Calculated properties

crystal, space group, system, theory, remark, net magnetic moment μ [μB/atom]
Mg4VO5, I4/m, -, N12-SX, not the ground state, 0.30
Co2NiCu2(1 1 0) surface, I4mm, 5.2 Å film, HISS, "doubtful: the cells may be in different spin or electronic states, so their differences needn't come from the stated change", 0.98
Hf2VS4Se2, C2/m, -, r2SCAN+rVV10, -, 0.11
Co2Pt2Cu3, C2/m, "(100) surface, 10.2 Å film", HSE, -, 0.76
FeNiZn2, P4/mmm, "(110) surface, 5.5 Å film", LDA, -, 0.56
Ru2Ni3Pt5Pd2, Imm2, -, GGA-PBEsol, -, 0.01
GdGa3O6, C2/m, -, r²SCAN, -, 0.70
SrVZnF6(11-20) surface, P312, 10.8 Å film, r²SCAN, -, 0.33
LaNi9In2(1 0 0) surface, P4/mbm, 8.2 Å film, optPBE-vdW, -, 0.20
B2 UAs(1 1 0) surface, -, 14.6 Å film, r2SCAN+SOC, -, 1.43
Fe2In3GaSe8, C2, -, HSE, -, 0.57
VFe8, I4/mmm, -, r²SCAN, doubtful, 1.98
GdCuCd, P-62m, -, r²SCAN, -, 2.55
PbMnBr4, P2/m, "two-dimensional crystal, 3 layers", HLE16, -, 0.83
HfCrP, -, "(001) thin film, about 8 Å thick, with Nb for the outermost Hf", mBEEF, doubtful, 0.07
GdNi4As2(1 0 0) surface, P42/mnm, 10.8 Å film, HSE, -, 1.43
MnCoPtAl(1 1 0) surface, F-43m, 6.3 Å film, GGA-PBEsol, -, 1.18
V4SbSe8(0 0 1) surface, F-43m, 10.2 Å film, r²SCAN, -, 0.58
NbCo2Ni2Ag, Imm2, -, HSE, -, 0.68
FeCoAl2(1 1 0) surface, Fm-3m, 10.0 Å film, LDA, -, 0.22
Fe2Al3(0 0 1) surface, I4/mmm, 7.1 Å film, r²SCAN, -, 0.02
Mo2VO6, P42/mnm, "(001) surface, 8.3 Å film", AM05, doubtful: the cell's symmetry or starting geometry may have kept it from a lower structure, 0.16
CrMnSe4, P2/m, "two-dimensional crystal, 2 layers", r2SCAN+rVV10, -, 0.87
Sc5TiIn6, Immm, -, HSE, -, 0.31